r2SCAN predicts that the (001) surface of Sn3GeO8 [Immm] (ending in 2 O over Sn3GeO4, from the bulk band edges) has an IP of 7.95 eV.
HSE06 gives the K4Na2Si6O15(1 0 0) surface [C2/c] (terminated by half a layer of K, with O beneath, from the bulk band edges) an IP of 6.07 eV.
HSE06 gives the Ca2Ge7O16(2 0 1) surface [P-4b2] (O-terminated, with GeO, O, O and GeO beneath, from the bulk band edges) an IP of 8.34 eV.
r²SCAN+rVV10 gives the Ba(OH)2·H2O(1 2 0) surface [Pmc21] (H-terminated, with H and Ba beneath, from the bulk band edges) an IP of 5.19 eV.
HSE06 predicts that the Rb2NbF6(01-11) surface [P-3m1] (terminated by 2 F, with F beneath, from the bulk band edges) has an IP of 4.82 eV.
HSE06 gives the rock salt ScN(1 0 0) surface [Fm-3m] (ScN-terminated, with ScN beneath, from the bulk band edges) an IP of 4.10 eV.
r2SCAN gives the SrBi2Nb2O9(1 1 0) surface [Cmc21] (O-terminated, with O, Bi and NbO beneath, from the bulk band edges) an IP of 6.79 eV.
HSE06 predicts that the double perovskite Ca2NiWO6(0 0 1) surface (terminated by 2 O, with NiW beneath, from the bulk band edges) has an IP of 7.27 eV.
r2SCAN predicts that the (110) surface of Sr2Ge3O8 [C2/m] (ending in O over O and SrGe, from the bulk band edges) has an IP of 6.45 eV.
r2SCAN predicts that the orthorhombic Ru2Si3(1 0 0) surface (terminated by half a layer of Si, with Si and Ru beneath, from the bulk band edges) has an IP of 4.92 eV.
r²SCAN+U predicts that the NdNiB5O10(1 0 -2) surface [P21/c] (O-terminated, with Nd beneath, from the bulk band edges) (remark: 4f levels left out) has an IP of 6.04 eV.
HSE06 predicts that the (110) surface of FeHfSbO6 [P42nm] (ending in 3 O over Fe2Hf2Sb2O6, from the bulk band edges) has an IP of 8.81 eV.
r²SCAN+U gives the LiCaUF8(1 1 0) surface [I-4] (F-terminated, with Ca beneath, from the bulk band edges) an IP of 7.83 eV.
HSE06 predicts that the NiAu2F8(0 1 1) surface [P21/c] (F-terminated, with F, Au, F and F beneath, from the bulk band edges) has an IP of 10.51 eV.
HSE06 gives the NdP5(0 1 0) surface [P21/m] (NdP-terminated, with P beneath, from the bulk band edges) (remark: 4f levels left out) an IP of 4.49 eV.
r²SCAN+U predicts that a (10-110)-oriented surface of RbFe(SeO3)(SeO4) [R-3m] (O-terminated, with O, O and Se beneath, from the bulk band edges) has an IP of 7.78 eV.
HSE06 predicts that the Ag2GeS3(1 0 0) surface [Cmc21] (AgS-terminated, with GeS beneath, from the bulk band edges) has an IP of 6.21 eV.
HSE06 predicts that the Ag2Co3(P2O7)2(0 0 1) surface [P-1] (O-terminated, with Ag beneath, from the bulk band edges) has an IP of 7.05 eV.
HSE06 predicts that the wolframite-type GaTaO4(0 1 0) surface [P2/c] (terminated by 2 O, with Ga beneath, from the bulk band edges) has an IP of 8.48 eV.
r²SCAN+rVV10 gives the 3R-WSe2(0001) surface [R3m] (Se-terminated, with W beneath, from the bulk band edges) an IP of 4.97 eV. Experimentally, WSe2 (P63/mmc) has an ionisation energy of 5.3 eV ((0001) face, photoemission).
r²SCAN+U gives the MnTiO4(1 1 -1) surface [P21/c] (O-terminated, with MnTiO2 beneath, from the bulk band edges) an IP of 7.64 eV.
r²SCAN+U predicts that a (0 0 1)-oriented surface of cebaite-(Ce) (Ba3Ce2(CO3)5F2) (terminated by 2 O, with BaC beneath, from the bulk band edges) has an IP of 3.55 eV.
r²SCAN+U gives the FeO(1 0 -1) surface [C2/c] (FeO-terminated, with FeO beneath, from the bulk band edges) an IP of 4.17 eV.
HSE06 predicts that a (1 0 1)-oriented surface of laurionite (Pb(OH)Cl) (Cl-terminated, with H beneath, from the bulk band edges) has an IP of 6.70 eV.